DFT-HSE06 gives an O vacancy with one H 2.4 Å away (charge 0; as H on metal; the missing O was bonded to 1 Ga and 3 Zn; the metals nearest to the vacant site are Ga at 1.7 Å, Zn at 2.1 Å, Zn at 2.1 Å, Zn at 2.5 Å and Ga at 3.2 Å) in amorphous gallium zinc oxide with an atomic Ga:Zn ratio of 1:5 (remark: not checked against measurements; a learned potential made the glass) an energy with respect to the mean of the two adjacent charge states (positive means this state is never stable) of 1.44 eV.

DFT-HSE06 gives interstitial H (charge 0; as H on metal; nearest metals Zn at 1.8 Å, Zn at 1.9 Å, In at 2.5 Å, Ga at 2.8 Å and Zn at 3.4 Å) in amorphous InGaZnO4 (cooled at 3 K/ps) (remark: not checked against measurements; a learned potential made the glass; the structure isn't a minimum in HSE06) an energy relative to the average of the two neighboring charge states, positive if this configuration is never stable, with only the hydride counted at -1 of 2.31 eV.